DFT results

HSE predicts that F on O's site next to a vacancy of Si in Si2N2O [Cmc21] (in its lowest form at each charge) (remark: not checked against measurements) has a trap level E_t − E_v (-/2-) of 2.76 eV, a pressure derivative of the (-1/-2) level position above the valence-band maximum of 23 meV/GPa and a pressure coefficient of E_C − ε(-1/-2) of 35 meV/GPa.
HSE gives a manganese-on-silicon substitution in zinc-blende GeSi [No. 216] (remark: less sure for a partly filled d or f shell; a charge may not be stable; this method missed its lab check) a trap level E_t − E_v (-/2-) of 0.83 eV and a trap depth E_c − E_t (-/2-) of 0.26 eV.
HSE gives interstitial tantalum in α-As2Se3 (remark: a lower state may be missing; spin-orbit coupling matters here, and is left out; less sure for a partly filled d or f shell; this method missed its lab check) a trap level E_t − E_v (+/-) of 1.23 eV and a trap depth E_c − E_t (+/-) of 0.83 eV.
DD-r2SCAN predicts that interstitial hydrogen in hexagonal La2O3 (ground-state configuration in each charge state) (remark: not checked against measurements) has a trap level E_t − E_v (+/-) of 3.75 eV, a pressure derivative of the (+1/-1) level position above the valence-band maximum of -8 meV/GPa and a pressure coefficient of E_C − ε(+1/-1) of 11 meV/GPa.
HSE gives interstitial fluorine in corundum-type Ga2O3 (remark: a lower state may be missing; the host's gap may be too narrow; this method missed its lab check) a trap level E_t − E_v (3+/+) of 0.97 eV, a trap depth E_c − E_t (3+/+) of 3.67 eV, a trap level E_t − E_v (+/-) of 2.54 eV and a trap depth E_c − E_t (+/-) of 2.09 eV.
r2SCAN+rVV10 gives Ga_S in free-standing monolayer GaS (remark: such values missed their lab check) a trap level E_t − E_v (0/-) of 1.54 eV, a trap depth E_c − E_t (0/-) of 1.26 eV, a (0/-1) charge transition level relative to the vacuum level of -4.95 eV, a trap level E_t − E_v (-/2-) of 3.54 eV, a trap depth E_c − E_t (-/2-) of -0.73 eV and a (-1/-2) charge transition level relative to the vacuum level of -2.96 eV.
r2SCAN with HSE06 band edges gives an iridium-on-aluminum substitution in zinc-blende AlAs [No. 216] (remark: spin-orbit coupling matters here, and is left out; less sure for a partly filled d or f shell) a trap level E_t − E_v (0/-) of 1.59 eV and a trap depth E_c − E_t (0/-) of 0.49 eV.
HSE gives a platinum-on-silicon substitution in 3C-SiC (remark: spin-orbit coupling matters here, and is left out; less sure for a partly filled d or f shell) a trap level E_t − E_v (2+/+) of 0.72 eV, a trap depth E_c − E_t (2+/+) of 1.51 eV, a trap level E_t − E_v (+/0) of 1.22 eV, a trap depth E_c − E_t (+/0) of 1.01 eV, a trap level E_t − E_v (0/-) of 1.72 eV and a trap depth E_c − E_t (0/-) of 0.50 eV.
r2SCAN+rVV10 + spin-orbit coupling predicts that substitutional Cd on the Sn site in freestanding 1T-SnS2 monolayer (remark: the same atoms are lower as another defect; such values missed their lab check) has a trap level E_t − E_v (2+/+) of -0.62 eV, a trap depth E_c − E_t (2+/+) of 2.57 eV and a (+2/+1) charge transition level relative to the vacuum level of -7.73 eV.
DD-RSH-CAM gives interstitial zinc in 2H-MoSe2 [No. 194] (remark: a lower state may be missing; this method missed its lab check) a trap level E_t − E_v (2+/+) of 0.51 eV, a trap depth E_c − E_t (2+/+) of 0.88 eV, a trap level E_t − E_v (+/0) of 0.81 eV and a trap depth E_c − E_t (+/0) of 0.58 eV.
HSE06 + a hydrogenic model with r2SCAN's band mass predicts that interstitial silicon in anatase TiO2 (remark: a lower state may be missing; the host's gap is unsure; this method missed its lab check) has a trap level E_t − E_v (+/0) of 3.68 eV and a trap depth E_c − E_t (+/0) of 0.00 eV.
HSE predicts that As-for-S substitution in a freestanding 2H-phase MoS2 monolayer (remark: such values missed their lab check) has a trap level E_t − E_v (+/0) of -0.20 eV, a trap depth E_c − E_t (+/0) of 2.42 eV, a (+1/0) charge transition level relative to the vacuum level of -6.58 eV, a trap level E_t − E_v (0/-) of 0.67 eV, a trap depth E_c − E_t (0/-) of 1.55 eV and a (0/-1) charge transition level relative to the vacuum level of -5.71 eV.